Computed values

## rhombohedral KIn2TiCl6 [R3]
GAM results
remark: doubtful: it includes the strain energy of another functional's geometry
formation energy: -1.31 eV per atom

## monoclinic InGaAlSb3 [Cm]
DFT-r2SCAN results
formation energy: -0.24 eV per atom

## Ni4Rh5Zn [P4/mmm]
DFT (LDA) results
remark: doubtful: it includes the strain energy of another functional's geometry
formation energy: 0.07 eV per atom

## W2ZrS5Te [P3m1]
optB88-vdW results
formation energy: -0.98 eV per atom